| Formula | Case | Method | Remark | ²⁷Al isotropic hyperfine coupling constant [MHz] | ²⁷Al anisotropic hyperfine constant b (A∥ = a + 2b) [MHz] |
|---|---|---|---|---|---|
| α-aluminum(III) oxide | (C_Al + N_O) complex, charge -1, spin 1/2, about C1 symmetry, nucleus: Al with 6 O at 1.75 to 2.13 Å, 3.12 Å from the atom with the most spin | HSE | this charge is never the stable one; the isotropic part lacks core polarization | 18.6 | 1.43 |
| aluminium nitride (AlN) | point defect N_Al, charge +1, spin 1/2, about Cs symmetry, nucleus: Al with 4 N at 1.86 to 2.09 Å, 3.09 Å from the atom with the most spin, mean of 2 alike | DD-PBE0 on HSE06 geometries | the isotropic part lacks core polarization | 3.24 | 0.99 |